DFT results

| formula | system | theory | remark | result |
|---|---|---|---|---|
| otherwise adsorbate-free Si(001)-(2×1) slab containing rebonded SB steps | reaction CH3* + H* → CH4(g) (recombinative desorption) at two neighbouring rebonded atoms at a step's foot (Si-CH3 and Si-H), 4.73 nm² supercell | transition-state theory on rev-vdW-DF2//r2SCAN+rVV10 | r2SCAN+rVV10 missed its lab check on barriers; a structure isn't fully relaxed; its electronic state is in doubt; the steps were kept buckled, though a level form with spins is lower in some methods | log10 of the rate constant of crossing the barrier in s⁻¹ (400 °C) -7.3; log10 of the rate constant of crossing the barrier in s⁻¹ (600 °C) -2.6; log10 of the rate constant of crossing the barrier in s⁻¹ (800 °C) 0.4; log10 of the rate constant of crossing the barrier in s⁻¹ (1000 °C) 2.5 |
| SiO₂(101) surface (α-cristobalite) bearing 4.9 OH/nm² as single silanols | reaction O-Mo(NMe2)3* + H2O → O-Mo(NMe2)2(OH)* + HNMe2 (co-reactant's ligand exchange; following O-H* + Mo(NMe2)4 → O-Mo(NMe2)3* + HNMe2; the grafted Mo is bonded to one O of the surface), 1.63 nm² supercell | transition-state theory on HSE06-D3(BJ)//r2SCAN+rVV10 | r2SCAN+rVV10 missed its lab check on barriers; a lower path may exist; the products lie above the transition state | log10 of the rate constant of crossing the barrier in s⁻¹ (from the adsorbed state, 300 °C) 9.1; log10 of the rate constant of crossing the barrier in s⁻¹ (from the adsorbed state, 400 °C) 9.5 |